{"formula": "Mn2Co5Ni", "sg": "P4/mmm", "xc": "PBEsol", "remark": "doubtful", "total magnetic moment per atom [μB/atom]": 0.58}
{"formula": "cubic Ag₂O", "sg": "Pn-3m", "xc": "PBEsol", "wavenumber of the lowest-lying optical phonon at the Brillouin zone centre (negative if imaginary) [cm⁻¹]": 43.77}
{"formula": "rhombohedral Li₂TaSbO₆", "sg": "R3", "xc": "PET-OMAD-S (machine-learned potential)", "V/N [A^3/atom]": 10.5}
{"formula": "orthorhombic Ta₂WMo₃", "sg": "Amm2", "case": "applied [001]–[100] shear of +6.75%", "xc": "PBE+SOC", "mean density of states in a window of roughly ±0.2 eV centred on E_F [states/eV per atom]": 0.520}